Simulation summary

Calculations on a neutral magnesium-on-copper antisite defect (MgCu) in Cu₂MgZn₁₀ (P1̄) (26-atom cell) with r2SCAN meta-GGA yield a mean outward shift of the defect site's first shell of neighbours of 0.097 Å and a largest shift of a host atom of 0.183 Å.

Calculations on a neutral vacancy on the sulfur sublattice (VS) in Hf₄N₂SZn (P6̄m2) (32-atom cell) with r2SCAN meta-GGA yield a mean outward shift of the defect site's first shell of neighbours of -0.011 Å and a largest shift of a host atom of 0.065 Å.

With r2SCAN meta-GGA, we obtain for a neutral nickel-on-cadmium antisite defect (NiCd) in CdLa₂NiSb₄ (P4̄m2) (32-atom cell) a mean outward shift of the defect site's first shell of neighbours of -0.113 Å and a largest shift of a host atom of 0.284 Å.

Calculations on a neutral vacancy on the copper sublattice (VCu) in CuF₃Tl (I4/mcm) (30-atom cell) with r2SCAN meta-GGA yield a mean outward shift of the defect site's first shell of neighbours of 0.379 Å and a largest shift of a host atom of 0.579 Å.